Computed values

Ru(0001) surface with a 1/4 ML p(2×2) oxygen adlayer in hcp hollow sites, surface Ru atom (bonded to H and 9 Ru; 1.2 Å below the adsorbate-free surface's top heavy atom; one of 2 alike) beside reacted SiH3(NMe2) (split into C2H7NSi (on Ru) and 2 × H (on Ru)), coverage 0.99 × 10¹⁴ cm⁻² by r²SCAN on r²SCAN+rVV10 geometries (remark: other products may be lower) → Bader charge of Ru (ground state) 0.04 e, Bader charge of Ru (with the core hole, counting its charge) -0.26 e